* Mg5Ga3 [Fmmm]: r2SCAN meta-GGA optical reflectivity R at 450 nm 82 %, optical reflectivity R at 550 nm 80 %, optical reflectivity R at 633 nm 77 %, optical reflectivity R at 650 nm 78 %
* monoclinic BiCu2Cl6 [C2]: r²SCAN+U+rVV10 Bader partial charge averaged over Bi sites 1.75 e, Bader partial charge averaged over Cu sites 0.81 e, Bader partial charge averaged over Cl sites -0.56 e
* triclinic C6H16GeI2P2 [P-1]: HSE06 hybrid DFT calculated lowest direct bandgap 3.56 eV, calculated fundamental gap including spin–orbit effects 3.46 eV, calculated minimum direct band gap with spin-orbit coupling 3.46 eV
* tetragonal MoRh [P4/mmm]: r2SCAN meta-GGA width of the hyperbolic region 0.00 eV, average interband dielectric loss factor ε″ over the 800–2500 nm band 41
* monoclinic KMo2S4 [P2]: r2SCAN meta-GGA r2SCAN band gap without spin-orbit coupling 0.28 eV
* monoclinic CaAg2RhF8 [P2/m]: HSE06 hybrid DFT highest Ag on-site moment magnitude within atom-centered spheres 0.31 μ_B, highest F on-site moment magnitude within atom-centered spheres 0.10 μ_B
* Hf2ZrNiRh2Al3 [Amm2]: r2SCAN meta-GGA DOS at the Fermi level (SOC included) 0.49 per eV per atom, cohesive energy per atom with spin-orbit coupling (SOC) 5.67 eV per atom
* Li4PtRuO6 [C2]: r²SCAN shifted to the HSE06 gap long-wavelength index of refraction 2.31, ε_inf 5.36, n at 589 nm 2.52, Δn (long-wavelength limit) 0.241, Δn(589 nm) 0.642, energy at which direct absorption first reaches 1 per micrometre 2.01 eV
* monoclinic Pt2Bi2Te [P21/m]: r²SCAN+rVV10 width of the hyperbolic region 0.00 eV, average interband dielectric loss factor ε″ over the 800–2500 nm band 46
* tetragonal In2NpO6 [P42/mnm]: r²SCAN shifted to the HSE06 gap energy at which direct absorption first reaches 1 per micrometre 3.79 eV, calculated offset of the absorption onset above the band gap 0.42 eV, energy at which direct absorption first reaches 10 per micrometre 4.28 eV, α at 589 nm (direct transitions only) 0.00 per μm, ideal solar conversion efficiency of a 0.5 micron thick PV cell without phonon-assisted absorption 0.4 %
* triclinic Mg5Zn3In3 [P1]: r2SCAN meta-GGA Bader partial charge averaged over Mg sites 1.46 e, Bader partial charge averaged over Zn sites -1.53 e, Bader partial charge averaged over In sites -0.90 e
* SrRh2Al3 [Cmcm]: r2SCAN meta-GGA elastic constant C44 68.0 GPa, elastic constant C55 40.7 GPa, elastic constant C66 37.9 GPa
* triclinic C6H7Cl2N [P-1]: r²SCAN+rVV10 elastic constant C44 16.2 GPa, elastic constant C55 5.6 GPa, elastic constant C66 7.2 GPa, elastic constant C14 -3.4 GPa, elastic constant C15 -1.1 GPa, elastic constant C16 0.4 GPa
* trigonal BaRuIrO6 [P312]: r2SCAN meta-GGA net magnetic moment μ 0.00 μB per atom
* monoclinic ordered Mg0.75Zn0.25Ga [C2/m]: r2SCAN meta-GGA principal EFG component Vzz at the Zn site -2.30 ×10²¹ V/m², (Vxx − Vyy)/Vzz at the Zn site 0.30, absolute value of eQV_zz/h at the zinc nucleus 6.80 MHz, highest zero-field quadrupole resonance frequency of the Zn nuclei 2.00 MHz
* triclinic KAg2GeF8 [P-1]: r2SCAN meta-GGA K 3p orbital occupancy per atom 6.0, VBM-referenced center of mass of the occupied K 3p partial DOS -10.86 eV, Ag 4d orbital occupancy per atom 9.6, VBM-referenced center of mass of the occupied Ag 4d partial DOS -1.66 eV, Ge 4s orbital occupancy per atom 0.5, VBM-referenced center of mass of the occupied Ge 4s partial DOS -8.70 eV